Computed values

Compound, Case, Theory, Remark, Result
C-type Y₂O₃, -, r2SCAN, -, "phonon ω_max (160-site supercell, no LO/TO splitting) 619 cm^-1"
amorphous InGaZnO4 of low density (4.75 g/cm³), "Ga atom (neighbours O at 1.82, 1.88 and 1.91 Å; H at 1.55 Å; nearest metal Zn at 2.96 Å; 1.55 Å from the defect) at an O vacancy holding one H (charge -1; as H on metal; the missing O was bonded to 2 In and 1 Ga; nearest metals Ga at 1.7 Å, In at 2.6 Å, Ga at 3.2 Å, Zn at 3.3 Å and In at 3.5 Å)", HSE06 on r2SCAN geometries, "such values missed their lab check; a learned potential made the glass; it may ionize in a larger cell; metals trap two of the electrons, and in HSE06 such forms are almost never as stable as charge +1", ⁷¹Ga quadrupolar coupling constant C_Q -27.8 MHz; electric-field-gradient (EFG) asymmetry η 0.09